DFT results

WO<sub>3</sub> in non-crystalline form, reaction W-O + HBr → W-Br + H-O of one molecule with one W-O bond, at one 1.69 Å bond picked as typical, with the attacked W bonded to 5 O, and the leaving O to 1 W, at the transition state
functional: r²SCAN+rVV10
remark: a learned potential made the glass; its cells are open ones, with large voids; the attacked bond doesn't fully break
Bader charge on W at the site of attack: 3.02 e
QTAIM charge of the leaving O atom: -1.05 e
net atomic charge of the molecule's Br from Bader analysis: -0.58 e
transferred-H Bader charge: 0.60 e